DFT results

hexagonal CaCoOS in P6<sub>3</sub>mc, #186 | r2SCAN and HSE06 (remark: signs depend on the cell's orientation) | piezoelectric stress coefficient (e15): 0.30 C/m² | piezoelectric stress coefficient (e31): 0.51 C/m² | piezoelectric stress coefficient (e33): -0.06 C/m²
Hg(OH)F in P212121, at 300 K | r2SCAN | median speed (heat carriers along the worst direction): 0.79 km/s | median lifetime (heat carriers along the worst direction): 9.7 ps